Calculated properties

At the r²SCAN level, SrIr₃Si₂ [Imma] shows a L* of 70, a redness (a*) of 5, a CIELAB yellow-blue coordinate b* of -7 and a chroma C* of 9.

According to r²SCAN, La2YbNbO6 [P21/c] has a saturation magnetization of 0.082 T.

According to r²SCAN, NiGe₃P₄ [I-42m] has a modulus of elasticity in shear of 59.5 GPa, a Young modulus of 147 GPa, a Poisson ratio (ν) of 0.24, a crystallographic density D_x of 4.42 g cm⁻³, a bulk modulus of elasticity of 92.5 GPa and a universal anisotropic index of 0.37.

According to r2SCAN+rVV10, C₁₂H₂₂Cl₂MgN₁₀O₆ [P-1] has a mean atomic volume of 9.9 Å³ per atom.

According to r²SCAN, Mg3Pd2Zn2Ga4 [P-3m1] has a density of states at the Fermi level of 0.30 per eV per atom.

At the r²SCAN level, Mg2Pd2Ga [Immm] shows a C44 of 11.7 GPa, a C55 of 22.2 GPa and a C66 of 53.0 GPa.

At the HSE level, MgGeAs₂ (magnesium germanium arsenide) [I-42d] shows a computed band gap E_g of 1.51 eV.

At the r2SCAN+U+rVV10 level, double perovskite Cs2NaFeCl6 [Fm-3m] shows a density of states effective mass for electrons of 12 mₑ, a 300 K effective density of conduction-band states N_C of 9.8e+20 per cm³, an energy of the next same-spin conduction band above the lowest conduction band of 0.00 eV, a hole effective mass of 2.5 mₑ, a density-of-states mass m_d* for holes of 4.5 mₑ and an effective density of states at the valence band edge at 300 K of 2.4e+20 per cm³.

At the HSE level, C16H13NO4 [P-1] shows a computed E_g (direct) of 2.85 eV and a computed SOC-corrected band gap of 2.81 eV.

According to r²SCAN, Zr₂WZn [P4/mmm] has a nearest-neighbour Zr–W distance of 2.87 Å and a nearest-neighbour Zr–Zn distance of 2.93 Å.

According to r2SCAN+rVV10, La3TiBi5 [P63/mcm] has an average QTAIM charge of La of 1.43 e, an average QTAIM charge of Ti of 1.18 e and an average QTAIM charge of Bi of -1.10 e.

According to r2SCAN with spin–orbit coupling, BiGaWO6 [P-31c] has a valence-band spin splitting Δ_v of 0.00 meV, a k-linear spin-splitting coefficient of the valence band of 0.00 eV Å, a CB spin splitting of 0.00 meV and a linear spin-splitting coefficient of the conduction band of 0.00 eV Å.

At the r²SCAN level, Co₃Ni [P4/mmm] shows a reflectance dip wavelength of 500 nm and a reflectivity at the dip of 59 %.

According to r²SCAN, Pt₂TiAl [C2/m] has a formation energy from the elements of -1.02 eV per atom.

At the r2SCAN+rVV10 level, GdOAt [P4/nmm] shows a Néel point of 3.1 K, a mean-field transition temperature T_MF of 13 K, an asymptotic Curie temperature of -29 K, a width of the magnon spectrum of 0.97 meV and a maximum magnon velocity v_max of 0.24 km/s.

According to r²SCAN, Sc3CS2 [Immm] has a nearest-neighbour Sc–C distance of 2.31 Å and a nearest-neighbour Sc–S distance of 2.55 Å.